First-principles data

rhombohedral LiAgF2 (R-3m, No. 166) was studied in SevenNet-0 (machine-learned potential), where its E − E(Cm) equals -36.70 meV atom⁻¹.
trigonal ordered Ga0.5Al0.5Sb (P3m1, No. 156) was studied in GGA-PBEsol, where its E − E(Cm) equals 0.70 meV atom⁻¹.
trigonal ordered Mg0.5Zn0.5O (P3m1, No. 156) was studied in r²SCAN, where its E − E(Cm) equals -0.11 meV atom⁻¹.
Within GGA-PBE, hexagonal SiC (carborundum) (P63/mmc, No. 194) (remark: doubtful) is found to have an E − E(Cm) of 61.07 meV atom⁻¹.
trigonal MgZn2O3 (P-3m1, No. 164) was studied in SevenNet-l3i5 (machine-learned potential), where its E − E(Cm) equals 61.59 meV atom⁻¹.
tetragonal ordered Mg0.5Cd0.5Te (P-4m2, No. 115) was studied in GGA-PBE, where its E − E(Cm) equals -1.94 meV atom⁻¹.
Within LDA, Cd4SeTe3 (R3m) is found to have an E − E(Cm) of -1.96 meV atom⁻¹.
Within revPBE, rhombohedral Pb2ZrHfO6 (R3m, No. 160) (remark: doubtful: it includes the strain energy of another functional's geometry) is found to have an E − E(Cm) of 0.46 meV atom⁻¹.
cubic ordered Ga0.5Al0.5 (Pm-3m, No. 221) was studied in LDA (remark: doubtful: it includes the strain energy of another functional's geometry), where its E − E(Cm) equals 58.89 meV atom⁻¹.
orthorhombic lanthanum yttriate (started as Pnma) was studied in MACE-MPA-0 (machine-learned potential), where its E − E(Cm) equals -19.61 meV atom⁻¹.
Within GFN1-xTB (tight binding), wurtzite Si0.5Ge0.5 is found to have an E − E(Cm) of 14.77 meV atom⁻¹.
Within PET-OMat-S (machine-learned potential), orthorhombic ordered In0.5Al0.5N (Pna21, No. 33) is found to have an E − E(Cm) of -80.94 meV atom⁻¹.